{"compound": "PdCaF6", "space_group": "Fm-3m, #225", "system": "fixed SrPdF6 cell", "method": "HSE06 hybrid DFT", "calculated smallest direct gap [eV]": 4.284}
{"compound": "Y2CS", "space_group": "R3m, #160", "system": "-0.75% isotropic strain within the (11-20) plane", "method": "r2SCAN meta-GGA", "calculated smallest direct gap [eV]": 0.634}
{"compound": "GaNaSSe", "space_group": "I212121, #24", "method": "HSE06 hybrid DFT", "calculated smallest direct gap [eV]": 3.326, "hole mass (harmonic mean over directions) [m_e]": 0.594}
{"compound": "WMo3O12", "space_group": "Cm, #8", "system": "+1.2% isotropic strain within the (001) plane", "method": "HISS", "calculated smallest direct gap [eV]": 3.277}